DFT results

Calculations on the reaction F* + Hf(MeCp)2Me(OMe) → Me* + Hf(MeCp)2F(OMe) (Hf(MeCp)2Me(OMe) = methoxo(methyl)bis(methylcyclopentadienyl)hafnium) on a-Al2O3 (F coverage: 7.2 nm⁻²) (2.22 nm² cell) with r²SCAN+rVV10 (remark: an unconfirmed saddle; one patch of a glass that a learned potential made; the slab has a lower form) yield a Hf-F distance at the transition state (a bond that the reaction forms) of 2.70 Å, a C-Al distance at the transition state (a bond that the reaction forms) of 2.00 Å, a Hf-C distance at the transition state (a bond that the reaction breaks) of 2.72 Å and a lower bound on the transition state's imaginary frequency of 34 cm-1.
With r²SCAN+rVV10, we obtain for the reaction F* + Hf(NEtMe)4 → NEtMe* + HfF(NEtMe)3 (Hf(NEtMe)4 = tetrakis(ethylmethylamido)hafnium) on a-HfO2 (F coverage: 6.7 nm⁻²) (1.19 nm² cell) (remark: crowded by its periodic images; one patch of a glass that a learned potential made; the slab has a lower form) a Hf-F distance at the transition state (a bond that the reaction forms) of 2.12 Å, a N-Hf distance at the transition state (a bond that the reaction forms) of 2.17 Å, a Hf-N distance at the transition state (a bond that the reaction breaks) of 2.89 Å, a F-Hf distance at the transition state (a bond that the reaction breaks) of 2.13 Å, a lower bound on the transition state's imaginary frequency of 53 cm-1 and a zero-point correction to the transition-state energy (relative to the separated reactants) of 0.20 eV.
With r²SCAN+rVV10, we obtain for the reaction F* + Hf(NMe2)4 → NMe2* + HfF(NMe2)3 (Hf(NMe2)4 = tetrakis(dimethylamido)hafnium) on TiN(111), with a full layer of F in the places of the next N (0.93 nm² cell) (remark: crowded by its periodic images; the saddle may be that of another motion) a Hf-F distance at the transition state (a bond that the reaction forms) of 2.01 Å, a N-Ti distance at the transition state (a bond that the reaction forms) of 2.06 Å, a Hf-N distance at the transition state (a bond that the reaction breaks) of 3.30 Å, a lower bound on the transition state's imaginary frequency of 23 cm-1 and a zero-point correction to the transition-state energy (relative to the separated reactants) of 0.12 eV.